First-principles data

Compound  Case  Method  Remark  Base-10 log of the elementary-step rate constant, in s⁻¹, from the adsorbed initial state at 300 °C  Base-10 log of the elementary-step rate constant, in s⁻¹, from the adsorbed initial state at 400 °C
α-cristobalite SiO2(101) with 4.9 single silanols per nm²  reaction O-SiH(NMe2)2* + NH3 → O-Si(NH2)(NMe2)2* + H2 (co-reactant's ligand exchange; following O-H* + SiH(NMe2)3 → O-SiH(NMe2)2* + HNMe2; the grafted Si is bonded to one O of the surface), 1.63 nm² cell  transition-state theory on HSE06-D3(BJ)//r2SCAN+rVV10  r2SCAN+rVV10 missed its lab check on barriers; a higher saddle may lie on the way  -2.8  -0.7